{"compound": "LaPd5Ag2", "space_group": "I4/mmm", "method": "DFT (r2SCAN)", "mean La Bader volume [Å^3]": 17.8, "mean Pd Bader volume [Å^3]": 17.7, "mean Ag Bader volume [Å^3]": 16.1}
{"compound": "orthorhombic Y3Ru2Ge3", "space_group": "Cmcm, #63", "method": "DFT (r2SCAN)", "cell volume per atom [Å³/atom]": 20.1}
{"compound": "tetragonal SrMg4In8", "space_group": "I4/mmm, #139", "method": "DFT (r2SCAN)", "plasma frequency [eV]": 6.05, "r.m.s. Fermi speed [×10⁵ m/s]": 9.76, "product of resistivity and mean free path [×10⁻¹⁶ Ω m²]": 13.8, "lowest free-carrier plasma energy [eV]": 6.01, "maximum plasma frequency [eV]": 6.07, "resistivity × MFP along the best axis [×10⁻¹⁶ Ω m²]": 13.3}
{"compound": "SrSn3", "space_group": "P4mm", "method": "DFT (r2SCAN)", "imaginary part of the interband dielectric function at 3 eV": 11, "imaginary part of the interband dielectric function at 5 eV": 5.1}
{"compound": "Rb2LiGdBr6", "space_group": "Fm-3m", "method": "r2SCAN+rVV10", "E_VBM − E_VBM(opposite spin) [eV]": 0.00, "CBM offset between the two spin channels [eV]": 0.90}
{"compound": "C4H4CuO6", "space_group": "P21212", "method": "r2SCAN+rVV10", "magnetization [T]": 0.091}
{"compound": "NaAlVF6", "space_group": "P-31c", "method": "r2SCAN+U", "mean Bader effective charge Q_B of Na [e]": 0.92, "mean Bader effective charge Q_B of Al [e]": 2.63, "mean Bader effective charge Q_B of V [e]": 1.62, "mean Bader effective charge Q_B of F [e]": -0.86}
{"compound": "FePt2", "space_group": "Cmcm", "method": "DFT (r2SCAN)", "m(Fe) [μB]": 3.38}
{"compound": "VMoRhIr", "space_group": "Pmmm", "method": "DFT (r2SCAN)", "second-order elastic constant C44 [GPa]": 224, "second-order elastic constant C55 [GPa]": 172, "second-order elastic constant C66 [GPa]": 168}
{"compound": "monoclinic SrPbSn2Se4", "space_group": "P2/m, #10", "method": "r2SCAN+rVV10", "m*_h (6° off [101]) [mₑ]": 0.098, "hole effective mass along b [mₑ]": 0.099, "m*_h (6° off [10−1]) [mₑ]": 0.11}
{"compound": "monoclinic Ge3SCl4", "space_group": "Cc, #9", "method": "r2SCAN+rVV10", "mean Bader effective charge Q_B of Ge [e]": 1.08, "mean Bader effective charge Q_B of S [e]": -0.86, "mean Bader effective charge Q_B of Cl [e]": -0.59}
{"compound": "tetragonal AgTeSe2", "space_group": "I4mm, #107", "method": "DFT (r2SCAN)", "plasma frequency [eV]": 5.88, "r.m.s. Fermi speed [×10⁵ m/s]": 10.1, "product of resistivity and mean free path [×10⁻¹⁶ Ω m²]": 18.3, "lowest free-carrier plasma energy [eV]": 0.56, "maximum plasma frequency [eV]": 7.19, "resistivity × MFP along the best axis [×10⁻¹⁶ Ω m²]": 12.3}
{"compound": "(H3O)FeMo2O8·2H2O", "space_group": "P1", "method": "r2SCAN+U+rVV10", "net magnetization [μ_B/atom]": 0.00}
{"compound": "CrNiRh6", "space_group": "P4/mmm", "method": "DFT (r2SCAN)", "cell volume per atom [Å³/atom]": 13.3}
{"compound": "monoclinic Ca2GaBiAs", "space_group": "P21/m, #11", "method": "r2SCAN+rVV10", "N_3d(E_F) of Ca in states/(eV·Ca atom)": 0.28, "N_4s(E_F) of Ga in states/(eV·Ga atom)": 0.11, "N_4p(E_F) of Ga in states/(eV·Ga atom)": 0.50, "N_6s(E_F) of Bi in states/(eV·Bi atom)": 0.029, "N_6p(E_F) of Bi in states/(eV·Bi atom)": 0.45, "N_4s(E_F) of As in states/(eV·As atom)": 0.006}
{"compound": "orthorhombic YSc2Rh", "space_group": "Cmcm, #63", "method": "DFT (r2SCAN)", "m(Y) [μB]": 0.10, "m(Sc) [μB]": 0.14, "m(Rh) [μB]": 0.03}